[r2SCAN+rVV10] Cl-covered Cu(111) at a coverage of 18.2 Cl atoms/nm², starting from the clean surface, 0.66 nm² supercell (remark: a rebuilt layer, which a real surface needn't reach; from a provisional projection; r2SCAN+rVV10's magnetism here may be an artefact): mean Cl-Cu ICOHP (added Cl bonded to 3 Cu) = -1.30 eV, mean Cl-Cu bond order ICOBI (added Cl bonded to 3 Cu) = 0.18